{"compound": "EuY2O4", "space_group": "Fd-3m", "method": "r2SCAN meta-GGA", "ρ [g/cc]": 5.67, "energy relative to the most stable decomposition products [meV/atom]": 25, "cohesive energy of the solid [eV per atom]": 6.72}
{"compound": "ZnAlSbTe", "space_group": "R3m", "method": "HSEsol", "static dielectric constant κ": 10.7}
{"compound": "Pb(OH)Cl", "space_group": "C2/m", "method": "BSE on r²SCAN", "linear dichroism in Cl K-edge XAS [Mb]": 0.14, "BSE depth of the lowest-energy Cl K-edge XAS peak below the CBM [eV]": -0.3}
{"compound": "O9 Sc2 V4", "space_group": "P3̄c1", "method": "r2SCAN meta-GGA", "cell volume per atom [Å³/atom]": 10.6}
{"compound": "In2GeS", "space_group": "I-42d", "method": "G₀W₀@r²SCAN, before the exciton", "computed G₀W₀ quasiparticle gap (excitonic effects neglected) [eV]": 0.62}
{"compound": "CaH2P2O7", "space_group": "C2/c", "method": "r²SCAN+rVV10", "shear elastic modulus [GPa]": 28, "Young's modulus E [GPa]": 72}
{"compound": "Mn3 Pd5", "space_group": "Cmmm", "method": "r²SCAN+DMFT at 600 K with a fixed double counting", "visible light transmittance of a 10 nm metal film (DMFT) [%]": 20, "computed paramagnetic-state gap in the dynamical mean-field theory calculation of optical properties [eV]": 0.0, "DMFT optical spectral weight below 0.5 eV relative to band theory [%]": 49, "α(5000 nm) from DMFT [per μm]": 32.2, "5000 nm optical reflectivity within DMFT [%]": 87, "share of incident solar energy absorbed by a flat surface in DMFT [%]": 35.7}
{"compound": "O12 Sn1 V6", "space_group": "R3̄", "method": "r2SCAN meta-GGA", "remark": "the magnetic order is undecided", "max. atomic moment [μB]": 1.33, "magnetisation μ_0M [T]": 0.61, "absolute spin polarisation at the Fermi level [%]": 100}
{"compound": "KAuS", "space_group": "Cmcm", "method": "HSE06 with spin-orbit coupling", "E_inv (HSE06, negative for inverted bands) [eV]": 3.16, "HSE06+SOC band gap [eV]": 2.94, "HSE06 topologically non-trivial gap [eV]": 0.00}
{"compound": "Ga2 Te3", "space_group": "Imm2", "lab value": "Ga2 Te3 (F-43m): formation enthalpy -199 kJ/mol (298 K, calorimetry)", "method": "r2SCAN meta-GGA", "E_f [eV per atom]": -0.39}
{"compound": "Ag1 Ga1 S3 Zn1", "space_group": "Cm", "method": "HSE06 hybrid DFT", "HSE06 minimum same-k energy spacing from the lowest conduction band to the next near the conduction band minimum (up to 5 eV) [eV]": 1.67}
{"compound": "ordered CdTe₀.₈Se₀.₂", "space_group": "R3m", "method": "r²SCAN+rVV10", "bulk modulus B [GPa]": 44}
{"compound": "As2 Cr1 Fe1", "space_group": "Pnnm", "system": "j: 1.3, double counting: fixed, bands: r2scan, kelvin: 600", "method": "r²SCAN+DMFT at 600 K with J = 1.3 eV and a fixed double counting, paramagnetic, with an assumed rate for phonons", "paramagnetic-state electrical resistivity at 600 K from dynamical mean-field theory [uOhm cm]": 184, "paramagnetic DMFT Seebeck coefficient at 600 K [uV/K]": -9.6}
{"compound": "Ge1 S1 Se1", "space_group": "P2₁/c", "method": "HSE06 hybrid DFT", "computed minimum vertical gap between the valence and conduction bands [eV]": 2.94}
{"compound": "Mo1 N1 Zr1", "space_group": "P4/nmm", "method": "r²SCAN with the coupling to phonons", "γ (r2SCAN, with SOC correction if any) [mJ/(mol K²)]": 4.38}
{"compound": "Al2 Ca1 O4", "space_group": "P2₁/m", "method": "Boltzmann equation in r²SCAN", "fraction of the phonon thermal conductivity carried by interband tunneling at 300 K (r2SCAN BTE) [%]": 3.25, "lattice thermal conductivity anisotropy κ_max/κ_min at 300 K (r2SCAN)": 1.78, "minimum over directions of the r2SCAN lattice thermal conductivity (LTC) at 300 K [W/m·K]": 12.15, "mean phonon Γ/ω (r2SCAN, 300 K) [%]": 1.1, "κ_l,avg (300 K, phonon BTE, r2SCAN) [W/m·K]": 16.68}